| formula | space group | system | functional | ionization energy [eV] |
|---|---|---|---|---|
| orthorhombic InN5Sc3Y(010) | Imm2, #44 | 9.2 Å thick film | DFT-PBEsol | 3.83 |